Simulation summary

GGA-PBEsol gives tetragonal ErCo2Ge2(100) [I4/mmm] (slab thickness = 7.8 Å) a specific surface energy of 1.9 J m⁻².